Simulation summary

At the RPBE on rescaled r2SCAN geometries level, a pair of boron and carbon interstitials in Mo (Im-3m, cubic) (108-atom host supercell) (remark: not checked against measurements; the interaction reaches far, so further shells and periodic images may matter) shows an Eb of the most stable configuration found (Eb > 0 for attraction) of 0.370 eV.
At the RPBE on rescaled r2SCAN geometries level, the substitutional-interstitial Si-O pair (Si on the Al site) in RuAl (Pm-3m, cubic) (CsCl prototype, 108-site cell, d = 4.46 Å, non-overlapping host neighbour shells, O neighbours: 2 Al + 2 Ru) (remark: not checked against measurements) shows a binding energy of the complex (positive if association is favoured) of 0.006 eV.
According to HSE06+rVV10 on r2SCAN+rVV10 geometries, single Cd atom on suspended single-layer GaS with one V_S in the top face (remark: the same calculation in r2SCAN+rVV10 missed its lab check; a lower state that displaces an atom of the sheet isn't counted) has a binding energy at the most stable site, relative to the free atom (positive = bound) of 0.32 eV and a ΔE at the most stable site, relative to an adatom on the defect-free sheet of -0.16 eV.
At the PBEsol on rescaled r2SCAN geometries level, a pair of substitutional manganese atoms on the Cu sublattice of Cu (Fm-3m, cubic) (supercell of 108 sites, pair 3.55 Å apart on sites 3.57 Å apart with 4 host neighbours in common, moments aligned parallel) (remark: the same calculation in r2SCAN missed its lab check on indium's pairs in Cu and Ag) shows a binding energy of the complex (positive if association is favoured) of 0.040 eV.